* AlGaS2Se [Cmc21, orthorhombic]: MACE-MPA-0+D3(BJ) (machine-learned potential) lowest zone-centre optic mode frequency (negative when imaginary) 52.73 1/cm
* Pb2MgZnS4 [Pmm2]: SevenNet-0 (machine-learned potential) lowest zone-centre optic mode frequency (negative when imaginary) -124.8 1/cm
* Sr2CuO2I [R-3m, rhombohedral]: SevenNet-l3i5 (machine-learned potential) lowest zone-centre optic mode frequency (negative when imaginary) 54.51 1/cm
* Co-Cu compound Co3Cu2 [R-3m, rhombohedral]: MACE-MPA-0 (machine-learned potential) lowest zone-centre optic mode frequency (negative when imaginary) 74.48 1/cm
* SiH8 [I-4m2, tetragonal]: HSE06+D3 lowest zone-centre optic mode frequency (negative when imaginary) 74.02 1/cm
* ordered Mg0.5Zn0.5Se0.5Te0.5 [R3m, rhombohedral]: vdW-DF3-opt1 lowest zone-centre optic mode frequency (negative when imaginary) 39.41 1/cm
* NaAlS2 (sodium aluminum sulfide) [P-3m1, trigonal]: DFT-HSE06 lowest zone-centre optic mode frequency (negative when imaginary) 130.4 1/cm
* BiSbO4 [Cmc21]: DFT-PBEsol lowest zone-centre optic mode frequency (negative when imaginary) 55.01 1/cm, one-third of the trace of the high-frequency dielectric tensor 5.586, polarization-averaged long-wavelength refractive index 2.364
* Li2HgGeS2Se2 [Fmm2, orthorhombic]: PET-MAD-S 1.6 (machine-learned potential) lowest zone-centre optic mode frequency (negative when imaginary) 44.53 1/cm
* CuNi2InSb (copper nickel indium antimonide) [P3m1, trigonal]: DFT-PBEsol lowest zone-centre optic mode frequency (negative when imaginary) 94.23 1/cm
* Rb2SiAsP [Ima2, orthorhombic]: PET-OMAD-S (machine-learned potential) lowest zone-centre optic mode frequency (negative when imaginary) 52.30 1/cm
* tetragonal calcium titanate perovskite, +0.75% uniaxial strain along [110]: DFT-r2SCAN lowest zone-centre optic mode frequency (negative when imaginary) -112.0 1/cm
* C7H7Cl2CuN7 [P-1, triclinic], at 3 GPa: CHGNet 0.3.0+D3(BJ) (machine-learned potential) lowest zone-centre optic mode frequency (negative when imaginary) 32.34 1/cm
* Mg-Rh-Ni compound MgRh6Ni [C2/m, monoclinic]: PET-OMat-S (machine-learned potential) lowest zone-centre optic mode frequency (negative when imaginary) 113.1 1/cm
* Pt-Ni-Al compound PtNiAl2 [Fm-3m, cubic]: EAM (force field) lowest zone-centre optic mode frequency (negative when imaginary) 128.0 1/cm
* Ca-Ti-Ir-Al compound CaTiIrAl [P4/nmm, tetragonal]: DFT-PBEsol lowest zone-centre optic mode frequency (negative when imaginary) 16.00 1/cm